r2SCAN+rVV10 gives the ligand transfer F* + TiCl4 → Cl* + TiFCl3, which hands Cl to a top In atom (originally bonded to 6 F; already with 2 Cl in place of as many F) on (01-12) facet of InF3 (1.17 nm² slab cell) (remark: not checked against measurements; the ligand ends on another atom) a reaction energy at infinite separation of both reactants and products of -0.23 eV.
ωB97M-V//ωB97X-D3(BJ) predicts that the gas-phase ligand exchange Ti(CH3)2Cp2 + SiH2Cl2 → Ti(CH3)Cp2Cl + SiH2ClCH3 (remark: not checked against measurements; part of the path wasn't followed, so the barrier may be higher) has a ΔH‡(298 K) relative to separated reactants on the singlet surface of 51.2 kJ/mol.
r2SCAN-D4//ωB97X-D3(BJ) predicts that the gas-phase dissociative ionization e⁻ + Y(NEtMe)2(OH) → Y(NEtMe)(OH) + NEtMe⁺ (rearranged) + 2 e⁻ (remark: not checked against measurements) has a thermochemical threshold Eth(0 K) of 8.60 eV.
r2SCAN+rVV10 gives polar orthorhombic (Pca21) ZrO2 with Sr on 3.12% of the cation sites and W on 3.12% of the cation sites (stress-free, one quasi-random Zr30SrWO64 cell, uniform polarization reversal with oxygen crossing the cation planes, through Pbcm) a cell volume per cation at the saddle point of 33.36 Å^3 and a calculated band gap Eg (at the transition state) of 2.84 eV.
PBEsol on r2SCAN+rVV10 geometries predicts that a free-standing (011) film of 8 cation layers cut from polar orthorhombic (Pca21) Hf0.5Zr0.5O2 (polar axis c, Hf and Zr in alternate planes, with 1 × (O replaced by NH) on each face per 37 Å² cell) (remark: not checked against measurements; includes the effect of the field from its faces' net charge; it may have no barrier to the lower form; only metastable) has an area-normalized excess energy ΔE/2A (average of both faces, relative to the crystal and free NH3 and H2O at 0 K) of 2.066 J m⁻² and a formation energy relative to bulk monoclinic P21/c and gas-phase NH3 and H2O at 0 K of 659.4 meV per cation.
ωB97M-V//ωB97X-D3(BJ) gives the gas-phase silylation Ru(acac)2(CO)2 + SiH2Cl2 → Ru(SiHCl2)(acac)(CO)2 + Hacac (Hacac: acetylacetone (enol), acac: acetylacetonate) (remark: not checked against measurements) a 298 K reaction enthalpy of -5.9 kJ/mol, a reaction Gibbs energy ΔrG at 100 °C and 1 bar of -14.9 kJ/mol, a reaction Gibbs energy ΔrG at 200 °C and 1 bar of -17.5 kJ/mol, a reaction Gibbs energy ΔrG at 300 °C and 1 bar of -20.0 kJ/mol and a reaction Gibbs energy ΔrG at 400 °C and 1 bar of -22.6 kJ/mol.
TASK on r2SCAN geometries predicts that GaN (P63mc) with Cl on 2.78% of the N sites (1.2×10²¹ cm⁻³) (periodic array of neutral dopants, at the undoped r2SCAN lattice, no spin-orbit coupling) (remark: not checked against measurements) has a n/ND of 2.
r2SCAN with half a core hole gives an O atom (neighbours Ga at 1.82 Å (which has 4 O), Zn at 1.95 Å (4 O), Ga at 1.98 Å (5 O)) in amorphous phase of In-Ga-Zn-O with 3:2:1 cation stoichiometry (undefected host, quenched structure no. 6, broadening width 1 eV, energies corrected to reproduce the experimental peak in ZnO) (remark: not checked against measurements; a learned potential made the glass) a maximum cross-section σ_max of the 1st of 3 O K-edge absorption peaks of 1.29 Mb, an O K-edge XANES peak height (absolute cross section, 2nd of 3 peaks) of 0.91 Mb and a maximum cross-section of the 3rd of 3 peaks in the O K-edge absorption spectrum of 0.41 Mb.